{"formula": "amorphous In-Ga-Zn-O (In:Ga:Zn = 5:1:6)", "case": "O atom (bonded to 3 In and 1 Zn; 3.61 Å from the defect) at interstitial H (charge -1; as H on metal; nearest metals Zn at 1.7 Å, Zn at 1.7 Å, Zn at 1.8 Å, In at 2.9 Å and Zn at 3.3 Å)", "xc": "r²SCAN", "remark": "such values missed their lab check; a learned potential made the glass; usually not the lowest form at this charge; includes a lasting rearrangement of the glass", "NQCC C_Q for ¹⁷O [MHz]": 1.98, "asymmetry parameter of the nuclear quadrupole interaction": 0.39}
{"formula": "two-atom system of uncharged Te and Hf in free space", "case": "lowest-energy electronic solution found, vs. two non-interacting atoms", "xc": "scalar-relativistic Hartree-Fock", "remark": "not checked against measurements; lacks spin-orbit coupling, which matters here", "two-body interaction energy at 1.8 Å separation [eV]": 11.80, "two-body interaction energy at 2 Å separation [eV]": 3.448, "two-body interaction energy at 2.2 Å separation [eV]": -0.398, "two-body interaction energy at 2.4 Å separation [eV]": -1.847}
{"formula": "SiF3-OAs(OH)2 + HF2⁻ reaction in water (Si–O cleavage, cluster model of arsenic-doped oxide)", "case": "3 additional explicit water molecules, 1 M etchant, associative pathway, not the lowest path found", "xc": "LC-ωPBE-D3(BJ)/SMD//B3LYP-D4", "remark": "this method missed its lab check", "ΔG‡(25 °C, largest rise from reactants or any earlier minimum) [kJ/mol]": 37.1}
{"formula": "amorphous ternary oxide containing indium and zinc in a mole ratio of 1 to 1", "case": "O atom (bonded to 2 In and 1 Zn at 1.95 to 2.11 Å), defect-free quenched configuration #1", "xc": "r2SCAN with semicore states", "remark": "such values missed their lab check; a learned potential made the glass", "NQCC C_Q for ¹⁷O [MHz]": 3.46}
{"formula": "clean alpha-phase Al2O3(0001) substrate after SiH4 adsorption", "case": "not dissociated, surface concentration 0.73E14 cm-2", "xc": "HSE06-D3//r2SCAN+rVV10", "remark": "not checked against measurements; at best metastable, as a reacted form is lower in r2SCAN+rVV10", "binding energy to the surface (negative if bound) [eV]": -0.64}
{"formula": "Ti(CH3CH(CH3)OH)(CH3CH(CH3)O)3(NH2) adsorbed on N/Ti-terminated TiN(100)", "xc": "r2SCAN+rVV10//rev-vdW-DF2", "remark": "the same calculation in rev-vdW-DF2 missed its lab check", "formation energy referenced to solid Ti and gas-phase CH4, H2O, NH3 and H2 [eV]": 0.52}
{"formula": "the aqueous cleavage of the Ga-N bond of Ga(OH)2(H2O)-NHGa(OH)2(H2O) (a cluster model of GaN) by HF", "case": "3 further explicit waters, etchant at 1 mol/L, a path on which the metal first binds the new group", "xc": "ωB97M-V/SMD//B3LYP-D4", "remark": "this method missed its lab check; includes the metal's uptake of water; the metal may hold too few waters; forms with a further bridge, which can be much lower, were left out", "relative Gibbs energy of the pre-reactive complex (25 °C, separated reactants as zero) [kJ/mol]": -10.6, "free energy of TS1 (Ga–F formation with H transfer) relative to the isolated reactants at 25 °C [kJ/mol]": 13.8, "intermediate free energy referenced to the free reactants (bond not yet broken, entering group other than water bonded to the metal, 25 °C) [kJ/mol]": -29.1, "Gibbs free energy change ΔG on going from the separated reactants to the second TS (Ga–N scission) at 25 °C [kJ/mol]": 24.0, "G(product complex) − G(separated reactants) at 25 °C [kJ/mol]": -39.5}
{"formula": "Re single atom on pristine 1T-phase SnS2 monolayer, free-standing", "xc": "r2SCAN+rVV10", "remark": "this method missed its lab check; may not be converged", "formation energy at the most stable site, referenced to bulk Re [eV]": 0.66, "ΔETS for passing through the sheet (ref. bulk Re) [eV]": 4.72}
{"formula": "fluorite-type CoSi2", "sg": "Fm-3m", "xc": "RPBE//rev-vdW-DF2", "enthalpy of formation [eV/atom]": -0.42, "lab value": "formation enthalpy = -24.6 kcal/mol (298 K)"}
{"formula": "clean Si(001)-2×1, with one As atom just under the site", "case": "reaction SiH3CH3(g) → SiH2CH3* + H* (dissociative adsorption) at the two atoms of one dimer (bare Si and bare Si), 2.36 nm² cell", "xc": "r2SCAN+rVV10", "remark": "its electronic state is in doubt", "ZPE(TS) − ZPE(adsorbed state) [eV]": -0.02, "ΔE_ZPE of adsorption, prior to reaction [eV]": 0.03}
{"formula": "LaRuGe", "sg": "P4/nmm", "case": "r2SCAN structure", "xc": "r²SCAN", "ballistic-limit conductance per cross-sectional area, current crossing the (001) plane [×10¹⁵ S/m²]": 0.495, "ballistic-limit conductance per cross-sectional area, current crossing the (100) plane [×10¹⁵ S/m²]": 0.424, "ballistic-limit conductance per cross-sectional area, current crossing the (110) plane [×10¹⁵ S/m²]": 0.434, "ballistic-limit conductance per cross-sectional area, current crossing the (101) plane [×10¹⁵ S/m²]": 0.474, "ballistic-limit conductance per cross-sectional area, current crossing the (111) plane [×10¹⁵ S/m²]": 0.456}
{"formula": "wurtzite AlN co-doped with Mg (8.33% of cation sites) and Zr (8.33% of cation sites)", "case": "(0001) film, εxx = εyy = +1%, single SQS cell (Al40Mg4Zr4N48), single ferroelectric domain", "xc": "r2SCAN+rVV10", "clamped-ion piezoelectric coefficient e33 [C m⁻²]": -0.40, "internal-strain part of the piezoelectric stress constant e33 [C m⁻²]": 2.56, "clamped-ion elastic constant C33 [GPa]": 410}